In2HfSe3 (P21/m), sheet, 2 layers by HSE06 => electron affinity χ 3.41 eV